DFT results

rSCAN predicts that TiW [Pm-3m] (remark: doubtful: it includes the strain energy of another functional's geometry) has an energy relative to the R3 structure of 42.44 meV/atom.